Al2 As5 B3 In1 Sb1 (space group Cm) was studied in GGA-PBEsol (remark: doubtful: the gap is so narrow that the bands may be inverted), where its electron effective mass equals 0.33 m_0.
Within GGA-PBEsol, N3 Nb1 Ti2 (space group I4/mmm) is found to have an a of 3.024 Å and a c-axis lattice parameter of 12.79 Å.
WMoSi4 (space group Cmmm) was studied in GGA-PBEsol, where its volume per atom equals 13.3 A^3/atom.
The Ta$_{Hf}$ defect in Hf1 N2 Zr1 (space group P4/mmm) (sublattice concentration 1/8) was studied in GGA-PBE, where its DOS within ~0.4 eV of E$_{F}$ equals 0.307 states/eV per atom.
A (001)-oriented surface of P3 Re1 (space group Pnma) (slab thickness = 7.8 Å) was studied in GGA-PBE, where its surface energy σ equals 1.90 J/m².
In6Te3Se2S (space group Cm) was studied in LDA (remark: doubtful: it includes the strain energy of another functional's geometry), where its formation enthalpy equals -0.37 eV per atom.
Within GGA-PBEsol, a (100)-oriented surface of Cd1 S2 Se1 Zn2 (space group Imm2) (slab thickness = 7.9 Å) is found to have a surface energy σ of 0.41 J/m².
rhombohedral antimony (space group R$\bar{3}$m) was studied in GGA-PBEsol, where its DOS within ~0.4 eV of E$_{F}$ equals 0.190 states/eV per atom.
The (001) surface of Cu4TiS4 (space group I-42m) (21.4 Å film) was studied in PET-MAD-S 1.6 (machine-learned potential), where its surface energy σ equals 0.30 J/m².
Within LDA, vanadium replacing molybdenum in a sheet of Mo1 S2 Te2 W1 (+2.4% in-plane biaxial strain, 25% V doping) (remark: doubtful: the moment doesn't fit the electron count, so bands are partly filled on this k-mesh) is found to have a net spin magnetic moment per cell of 0.647 μ_B and a largest atomic spin magnetic moment of 0.220 μ_B.
A (100)-oriented surface of B4 Cr3 (space group Immm) (slab thickness = 5.8 Å) was studied in r2SCAN+rVV10 (remark: doubtful), where its WF equals 4.72 eV. As measured, B4 Cr3 (Immm) has a work function of 3.14 eV (298 K).
Al3 Ru2 (space group I4/mmm) was studied in MACE-MPA-0 (machine-learned potential), where its formation enthalpy equals -0.70 eV per atom.